Calculated properties

r2SCAN+rVV10 predicts that the removal of one surface atom as ZrI(g) on ZrN(100) + 1.2 I/nm² (adsorbed on the bare surface) (A = 0.84 nm² per surface cell) (remark: not checked against measurements; an upper bound) has an E_rem, lowest value among the sites found, any ligands sourced from the surface of 8.92 eV. RPBE//r2SCAN+rVV10 predicts that the removal of one surface atom as IrF6(g) on initially clean Ir(100) after adsorption of 13.6 F atoms per nm² (A = 1.18 nm² per surface cell) (remark: not checked against measurements; an upper bound) has an E_rem, lowest value among the sites found, any ligands sourced from the surface of 2.45 eV. r2SCAN+rVV10 gives the removal of one surface atom as NbO2(g) on initially bare NbN (100) (2.6 nm⁻² N → O) (A = 0.78 nm² per surface cell) (remark: not checked against measurements; a rebuilt layer, which a real surface needn't reach; an upper bound) an E_rem, lowest value among the sites found, any ligands sourced from the surface of 8.02 eV. r2SCAN+rVV10 gives the removal of one surface atom as GaCl3(g) on initially bare GaN(10-10), after adsorbing 12.2 Cl per nm² (0.99 nm² cell) (remark: not checked against measurements; a rebuilt layer, which a real surface needn't reach; an upper bound) an E_rem, lowest value among the sites found, any ligands sourced from the surface of 2.02 eV. RPBE//r2SCAN+rVV10 predicts that the removal of one surface atom as PO(g) on InP(110) + 8.2 O/nm² (adsorbed on the bare surface) (A = 1.47 nm² per surface cell) (remark: not checked against measurements; a rebuilt layer, which a real surface needn't reach; an upper bound) has an E_rem, lowest value among the sites found, any ligands sourced from the surface of 4.04 eV. r2SCAN+rVV10 gives the removal of one surface atom as SiH(g) on initially unpassivated 4H-SiC(11-20) with 14.9 nm⁻² adsorbed H (A = 1.07 nm² per surface cell) (remark: not checked against measurements; an upper bound) an E_rem, lowest value among the sites found, any ligands sourced from the surface of 9.56 eV. RPBE//r2SCAN+rVV10 predicts that the removal of one surface atom as NbBr3(g) on initially clean Nb(110) after adsorption of 4.3 Br atoms per nm² (A = 0.92 nm² per surface cell) (remark: not checked against measurements; an upper bound) has an E_rem, lowest value among the sites found, any ligands sourced from the surface of 6.94 eV. r2SCAN+rVV10 predicts that the removal of one surface atom as H2O(g) on rearranged, initially bare monoclinic ZrO2(001) surface at an adsorbed HCl coverage of 11.2 nm⁻² (A = 1.07 nm² per surface cell) (remark: not checked against measurements; a rebuilt layer, which a real surface needn't reach; an upper bound) has an E_rem, lowest value among the sites found, any ligands sourced from the surface of 0.92 eV.